AlPtScSi (Cmc2_1, #36)
functional: r2SCAN
unscreened plasma energy of the conduction electrons: 3.72 eV
minimum unscreened plasma energy over polarizations: 3.56 eV
position of the lowest plasmon resonance: 17.62 eV
solar absorptance at zero transmittance: 47 %
visible light transmittance of a 10 nm film: 21 %
bandwidth of hyperbolic dispersion: 0.00 eV

Au3Pd (Pmmn, #59)
functional: r2SCAN
unscreened plasma energy of the conduction electrons: 6.66 eV
minimum unscreened plasma energy over polarizations: 6.38 eV
position of the lowest plasmon resonance: 22.62 eV
plasmonic quality factor −ε1/ε2 at 633 nm: 0.37
solar absorptance at zero transmittance: 34 %
visible light transmittance of a 10 nm film: 30 %